the reaction H2* → 2 H* on Ru(0001) precovered with 1.9 Me-amd per nm², 1.59 nm² cell, Me-amd: N,N'-dimethylacetamidinate
functional: harmonic transition-state theory on RPBE//rev-vdW-DF2
log10 of the forward rate constant in s⁻¹ (200 °C): 13.0
log10 of the forward rate constant in s⁻¹ (300 °C): 13.1
log10 of the forward rate constant in s⁻¹ (400 °C): 13.1
log10 of the backward rate constant in s⁻¹ (300 °C, per site at unit coverages): 4.6
log10 of the reaction probability per collision from the gas (300 °C, if the layer doesn't block it): -0.3

elementary step NHNH* → 2NH* on the Rh(100) surface
functional: harmonic transition-state theory on r2SCAN+rVV10//rev-vdW-DF2
remark: the same calculation in rev-vdW-DF2 missed its lab check on barriers
log10 of the forward rate constant in s⁻¹ (200 °C): 4.7
log10 of the forward rate constant in s⁻¹ (300 °C): 6.2
log10 of the forward rate constant in s⁻¹ (400 °C): 7.3
log10 of the backward rate constant in s⁻¹ (300 °C, per site at unit coverages): -5.3
log10 of the reaction probability per collision from the gas (300 °C): 0.0

Ir(111) surface step (CH3)3CNH2(a) → CH3C(CH2)(CH3)NH2(a) + H(a) (1.9 MeCp/nm² preadsorbed), 1.61 nm² cell
functional: harmonic transition-state theory on rev-vdW-DF2
remark: this method missed its lab check on clean surfaces' barriers; may be too fast, as any rise to the separated fragments isn't counted
log10 of the forward rate constant in s⁻¹ (200 °C): 4.1
log10 of the forward rate constant in s⁻¹ (300 °C): 5.5
log10 of the forward rate constant in s⁻¹ (400 °C): 6.6